DFT results

At the r2SCAN+rVV10 level, a Se atom (bonded to 2 H, and to Ir of the surface) of intact adsorbed H2Se on bare Ir(111) (coverage 0.98 per nm²) (remark: at best metastable, as a reacted form is lower) shows a d_Se-H of 1.48 Å, a Se–Ir bond length to the surface of 2.45 Å and a height above the topmost non-hydrogen atom of the adsorbate-free surface of 2.5 Å.